| formula | case | method | remark | infrared intensity I<sub>⊥</sub> (per cell, field perpendicular to the surface plane) [km/mol] |
|---|---|---|---|---|
| α-cristobalite SiO<sub>2</sub>(101) surface with 4.9 single silanol groups per nm² | band of the O-H stretch of OH bonded to Hf (the 2nd highest in wavenumber of 3 such; one mode per cell) at the reacting site after the step O-Hf(NEtMe)(OH)2* + H2O → O-Hf(OH)3* + HNEtMe (earlier: Hf(NEtMe)4 binds at O-H and loses NEtMe as HNEtMe, then H2O replaces the grafted group's NEtMe with OH, releasing HNEtMe (twice)), simulation cell of 1.6 nm² | r²SCAN+rVV10 | not checked against measurements; the product may have lower forms | 0.6 |
| Si(001)-(2×1) surface terminated with hydrogen except at the reaction site | band of the wag of NH2 bonded to Ge (mixed with the Ge-N stretch of NH2 bonded to Ge; one mode per cell) at the reacting site after the step NH3(g) → NH2* + H* (at the two atoms of one dimer (bare Ge and bare Ge)), simulation cell of 2.4 nm² | rev-vdW-DF2 | not checked against measurements; the product may have lower forms | 44 |
| β-Si<sub>3</sub>N<sub>4</sub>(0001) with surface densities of 6.0 nm⁻² for NH<sub>2</sub> and 6.0 nm⁻² for NH | band of the antisymmetric C-H stretch of CH3 bonded to C (4 modes per cell) at the reacting site before the step N-Hf(NH2)(NEtMe)2* + NH3 → N-Hf(NH2)2(NEtMe)* + HNEtMe (earlier: Hf(NEtMe)4 binds at N-H and loses NEtMe as HNEtMe, then NH3 replaces the grafted group's NEtMe with NH2, releasing HNEtMe), simulation cell of 1.5 nm² | r²SCAN+rVV10 | not checked against measurements | 30 |